Calculated properties

Ni2BiSb (#38) by PET-OMat-S (machine-learned potential) -> B0 93 GPa
Nb2Ir3Ru3 (#164), 2/2 SL by MACE-MPA-0 (machine-learned potential) -> B0 317 GPa
Ga4Se4TeS (Pmm2), 2 + 2 superlattice by PBEsol -> B0 25 GPa
Ca2Sn2AsP (#99) by r2SCAN -> B0 49 GPa
CsRbHfF4Br2 (Cm), 1 + 1 superlattice by PET-MAD-S 1.6+D3(BJ) (machine-learned potential) (remark: doubtful: it relaxed to a cell whose proportions differ from the given one's by over 8%) -> B0 17 GPa
Ti2Ni2SiGe (#26), 4/4 SL by PBEsol -> B0 181 GPa
KBaSb (#194) by HSEsol -> B0 26 GPa
K4Sn2Ge2As2SbP (Pm), 2 + 2 superlattice by SevenNet-l3i5 (machine-learned potential) -> B0 20 GPa
Cu4SnGeS2Te4 (Pmn21), 2 + 2 superlattice by PET-OMat-S (machine-learned potential) -> B0 53 GPa
Pb3SeSI2 (P2/m), 2 + 2 superlattice by PET-MAD-S 1.6 (machine-learned potential) -> B0 17 GPa
Bi2Se2ICl (#156), 2/2 SL by rev-vdW-DF2 -> B0 23 GPa
Cd2HfAlPd4 (P4/nmm), 2 + 2 superlattice by PET-MAD-S 1.6 (machine-learned potential) -> B0 133 GPa
Sc4FeCo (#97) by PET-OMat-S (machine-learned potential) -> B0 80 GPa
Zr2Ge (#140) by PET-OMat-S (machine-learned potential) -> B0 120 GPa
Hf4V (#12) by MACE-MPA-0 (machine-learned potential) -> B0 103 GPa
ordered Ru2Si0.5Ge0.5 (#14), 2/2 SL by MACE-MPA-0 (machine-learned potential) -> B0 292 GPa